First-principles data

r2SCAN-D4//ωB97X-D3(BJ) gives F-atom loss on electron ionization of gaseous SbFBr2 (products: SbBr2⁺ + F + 2 e⁻) (remark: not checked against measurements) a thermochemical threshold at 0 K of 12.64 eV.
PBE0-D3(BJ)//ωB97X-D3(BJ) predicts that the gas-phase ion-pair formation e⁻ + GaCl2(NMe2) → GaCl2⁻ + NMe2⁺ + e⁻ (remark: not checked against measurements; a ground state's spin is unsure; the ion is taken intact, though it has a lower isomer) has a thermochemical threshold at 0 K of 8.71 eV.
PBE0-D3(BJ)//ωB97X-D3(BJ) gives the gas-phase dissociative ionization e⁻ + InMe(OAc) → In(OAc) + CH3⁺ + 2 e⁻ (remark: not checked against measurements) a thermochemical threshold at 0 K of 10.74 eV.
B2GP-PLYP-D3(BJ)//ωB97X-D3(BJ) gives the gas-phase dissociative electron attachment e⁻ + Ge(OH)(acac) → Ge(OH) + acac⁻ (acac: acetylacetonato) (remark: not checked against measurements) a thermochemical threshold at 0 K of 1.40 eV.